Computed values

| formula | symmetry | system | method | remark | result | experimental value |
|---|---|---|---|---|---|---|
| Ba2Cu2Te | R-3m | (01-12) surface | DFT-r2SCAN | - | γ_surf 0.46 J m-2 | - |
| hexagonal WTaSi4 | P6422 | - | DFT-r2SCAN | - | mean atomic volume 13.8 Å3/atom | - |
| 2H-GaAs | - | - | DFT-HSE06 | - | calculated E_g 1.33 eV | GaAs (phase not stated): band gap = 1.4 eV (n+ layer, rounded value) |
| (001) monoclinic Cu49Ni2Ge6 surface | Cm | - | DFT-r2SCAN | - | ΔE_ads of undissociated H2O at the r²SCAN level -0.62 eV | - |
| hexagonal Cd3MgI8 | P63mc | - | HSE06+D3 | - | total magnetic moment per atom 0.00 μB per atom | - |
| Pd8InB | R-3 | (01-12) surface | DFT-r2SCAN | - | E_vac − E_F 4.48 eV | - |
| (01-120) rhombohedral Hf5Sc5C2N8 surface | R-3m | - | the study of adsorption in HSE06 (starting from r2SCAN's structures) | - | hybrid-DFT (HSE06) adsorption energy for *H -0.31 eV | - |
| Ba2RuGe3 | P-62m | (20-21) surface | DFT-r2SCAN | perhaps lowered by a distortion | γ_surf 0.43 J m-2 | - |
| Ca26ZrC27Se9 | P-6m2 | (20-21) surface | DFT-r2SCAN | perhaps lowered by a distortion | γ_surf 0.87 J m-2 | - |
| CsTa68S8 | Cmmm | - | DFT-r2SCAN | - | mean atomic volume 18.5 Å3/atom | - |
| GdTaO4 | P21/c | - | DFT-HSE06 | - | calculated E_g 5.28 eV | - |
| γ-AlO2H | Cmc21 | - | r2SCAN+rVV10 | - | density ρ 3.14 g/cc; energy relative to the most stable decomposition products 14 meV per atom; cohesive energy of the solid 5.48 eV atom⁻¹ | AlO2H (phase not stated): density = 3.06 g/cm³ (made by steam hydration of Al2O3; neither diaspore nor boehmite) |
| triclinic MoPb12KS14 | P1 | - | r2SCAN+rVV10 | the magnetic order is undecided | maximum on-site magnetic moment 2.04 μB; net magnetization 0.05 T; energy advantage of parallel spin alignment over the best alternative arrangement 0.0 meV per magnetic atom | - |
| cubic Co15Sc17 | Fm-3m | - | DFT-r2SCAN | - | ΔH_f -0.24 eV atom⁻¹ | - |
| rhombohedral Sc4C3 | R-3m | - | r2SCAN+rVV10 | - | ΔH_f -0.54 eV atom⁻¹ | - |
| hexagonal Ti5GeC2N2 | P63/mmc | - | DFT-r2SCAN | - | calculated E_g 0.00 eV | - |
| Sr7Sc16CrSe32 | P-1 | - | HSEsol | the magnetic order is undecided | maximum on-site magnetic moment 3.69 μB; net magnetization 0.03 T | - |
| cubic AlIn3As4 | P-43m | - | HSE06+D3 | - | total magnetic moment per atom 0.00 μB per atom | - |
| monoclinic Sn3Al2Zn3N8 | Pc | - | r2SCAN+rVV10 | - | calculated E_g 1.08 eV | - |
| Ge2NbOF7 | P21 | - | r2SCAN+rVV10 | - | total magnetic moment per atom 0.00 μB per atom | - |
| monoclinic ZnMgCu2Na2Te4 | Pm | - | HSE06 with spin-orbit coupling | - | calculated E_g 1.31 eV | - |
| tetragonal BiSn3Sc2 | I41/amd | - | DFT-r2SCAN | - | ΔH_f -0.44 eV atom⁻¹ | - |
| cubic Cu3Pr3Sb4 | I-43d | - | DFT-r2SCAN | - | bulk elastic modulus 77 GPa | - |
| cubic TaTi3N4 | Pm-3m | - | DFT-r2SCAN | - | surface energy γ of the lowest-energy face in its most stable termination at the nitrogen-rich limit 1.47 J m-2; work function Φ for the most stable facet and termination at the N-rich limit 2.78 eV | - |
| hexagonal Mn5O8 | P63mc | - | r2SCAN+U | - | density ρ 4.78 g/cc; energy relative to the most stable decomposition products 32 meV per atom | Mn5O8 (phase not stated): density = 4.85 g/cm³ (293 K) |
| monoclinic Al2MgCaLi2N4 | Pc | - | DFT-r2SCAN | - | mean atomic volume 11.2 Å3/atom | - |
| monoclinic Ni4Zr7As8 | Pm | - | DFT-r2SCAN | - | total magnetic moment per atom 0.00 μB per atom | - |
| Cu2MgO4 | I41/a | - | DD-r2SCANH with spin-orbit coupling | - | calculated E_g 1.84 eV | - |
| In2Si2O7 | Fd-3m | ion: Cu, by: interstitial, directions: 1 | a learned potential (on structures that it relaxed and DFT didn't) | here with no correction for the supercell's size | lowest barrier to long-range interstitial Cu migration from a machine-learned interatomic potential 1.44 eV | - |
| Ni5AlSi | P4/mmm | (112) surface | DFT-r2SCAN | - | E_vac − E_F 4.92 eV | - |
| (130) orthorhombic CrCs2O4 surface | Cmc21 | without spin polarization | DFT-r2SCAN | - | γ_surf 0.25 J m-2 | - |
| Ca2Mg2ThGe3O12 | I-42d | - | DFT-r2SCAN | - | ΔH_f -2.80 eV atom⁻¹ | - |